## low-density amorphous InGaZnO4 (5.24 g/cm³), O atom (bonded to 1 In and 2 Zn; to 2 In and 2 Zn without the defect; 3.13 Å from the defect) at an O vacancy holding two H (charge 0; as two H on metals; the missing O was bonded to 1 In, 1 Ga and 1 Zn; nearest metals Ga at 1.7 Å, Zn at 1.8 Å, In at 2.7 Å, Zn at 2.8 Å and In at 3.5 Å)
DFT-r2SCAN results
remark: such values missed their lab check; a learned potential made the glass
oxygen-17 quadrupolar coupling C_Q: 3.89 MHz
η (EFG): 0.68